First-principles data

## orthorhombic IrNiGeSi [Pmc2₁], (010) surface, 11.8 Å thin film
rev-vdW-DF2 results
WF: 5.04 eV

## monoclinic AuIn₄ [C2/m], (100) surface, 6.0 Å thin film
DFT (PBEsol) results
WF: 4.02 eV

## alpha-strontium disilicide, (001) surface, 8.1 Å thin film
LAK results
remark: doubtful
WF: 3.58 eV

## D1a WNi₄, (110) surface, 4.0 Å thin film
DFT (PBEsol) results
WF: 4.69 eV

## orthorhombic NiGe [Pnma], (001) surface, 8.8 Å film
r2SCAN meta-GGA results
WF: 4.62 eV

## NbWMoS6 [Cm], sheet, 1 layer
DFT (PBEsol) results
WF: 5.94 eV

## trigonal MnFe₂ [P3̄m1], (0001) surface, 4.9 Å thin film
DFT (PBE) results
WF: 4.20 eV

## FeSi-type RuSi [P213], (001) surface, 9.4 Å film
AM05 results
WF: 4.59 eV

## orthorhombic CoCuSi₂ [Pmn2₁], (100) surface, 12.0 Å thin film
PW91 results
WF: 4.53 eV

## GaSb (gallium(III) antimonide), (100)-oriented film, approximately 11 Å thick, with As on the outermost Sb sites
r2SCAN meta-GGA results
WF: 4.80 eV

## orthorhombic TiTaAl₄ [Amm2], (010) surface, 5.8 Å thin film
r2SCAN meta-GGA results
WF: 4.35 eV

## monoclinic Ni₂GeSi [P2₁], (001) surface, 4.6 Å thin film
DFT (PBE) results
WF: 4.62 eV

## tetragonal In (indium metal) [I4/mmm], (001) surface, 13.6 Å thin film
r2SCAN+D3(BJ) results
remark: doubtful
WF: 4.13 eV
lab value: In (I4/mmm): work function 4.09 eV (polycrystal, photoelectric effect)

## fluorite-type PtSn₂ [Fm3̄m], (111) surface, 11.3 Å thin film
DFT (PBE) results
WF: 4.13 eV

## orthorhombic CoNiSi [Pnma], (100) surface, 4.9 Å thin film
DFT (PBEsol) results
WF: 4.46 eV

## monoclinic TaWC₂ [C2/m], (010) surface, 7.8 Å thin film
DFT (PBE) results
WF: 4.44 eV